Simulation summary

At the rev-vdW-DF2 level, transfer of CH$_2$CHCH$_2$ from adsorbed Ni(CH$_2$CHCH$_2$) to the Ni/Si-terminated NiSi(111) surface, leaving Ni* (remark: this method missed its lab check; the saddle has no imaginary mode on a rigid slab) shows an activation barrier from the adsorbed reactant of 0.90 eV.
At the HSE06 on r2SCAN geometries level, Si-site Fe impurity at the 90-degree Shockley partial dislocation in Si (Fd$\bar{3}$m, #227) (Burgers vector 1/6⟨112⟩, line along ⟨110⟩, glide plane (111), core structure: glide set, with the double-period reconstruction, one defect per 15.4 Å of line) (remark: not checked against measurements) shows a most stable charge state (at the core, Fermi level at mid-gap) of -1 e, a most stable charge state (in the bulk, Fermi level at mid-gap) of -1 e, a transition level above the bulk valence band (+1/0, at the core) of 0.18 eV, a transition level above the bulk valence band (0/-1, at the core) of 0.41 eV, a transition level above the bulk valence band (+1/0, in the bulk) of 0.11 eV and a transition level above the bulk valence band (0/-1, in the bulk) of 0.40 eV.
At the ωB97M-V/SMD//B3LYP-D4 with no outer waters level, aqueous [Ir(H2O)6]³⁺ (octahedral, singlet) shows a Wiberg bond order from Ir to water of 0.39.
According to r2SCAN+rVV10//rev-vdW-DF2, the reaction Mo(CH2CHCH2)Cp(CO)2* → Mo(CH2CHCH)Cp(CO)2* + H* on Mo(110) precovered with 4.6 H per nm² (1.75 nm² cell) (remark: the same calculation in rev-vdW-DF2 missed its lab check on clean surfaces' barriers) has an energy of the transition state relative to the gas-phase reactant of -5.16 eV and an energy of the transition state less that on the clean surface, both relative to the gas of -0.32 eV.